First-principles data

PBEsol on HSE06 geometries gives osmium replacing hafnium (Os_Hf) in monoclinic HfO2 (P2_1/c) (charge state -1, total spin 1/2, approximate point group C1) a total net spin on hafnium atoms of 0.02 electrons, a total net spin on oxygen atoms of 0.21 electrons and a total net spin on osmium atoms of 0.77 electrons.